formula & system & theory & remark & stable charge from the valence band maximum to the conduction band minimum of InAs [e] \\
\hline
V_As near the Al2O3/InAs(001) interface (In-terminated InAs) & at 5.1 Å into InAs off interface 1, the cation-terminated InAs (001) upper face bordering Al2O3, with bonds to 4 In & HISS & one site in one model; shallow levels aren't counted & 1 \\